Computed values

Ni9Zn2Sb (space group P4/mmm), neutral point defect V_{Zn}, 48-atom cell, from the pure elements by r2SCAN+rVV10 (remark: doubtful: it includes the strain energy of another functional's geometry) -> formation enthalpy 2.6 eV
Sr3Ta2TiO9 (space group P-3m1), neutral point defect V_{Sr} (site 1 of 2), 45-atom cell, from the pure elements by LDA (remark: doubtful: it includes the strain energy of another functional's geometry) -> formation enthalpy 3.0 eV
Ga3Se4 (space group P-43m), neutral point defect V_{Se}, 28-atom cell, Se-rich by TM (remark: doubtful: it includes the strain energy of another functional's geometry) -> formation enthalpy -0.8 eV
La5GaAl2 (space group I4/mcm), neutral point defect V_{La} (6-fold site), 32-atom cell, from the pure elements by r2SCAN -> formation enthalpy 1.5 eV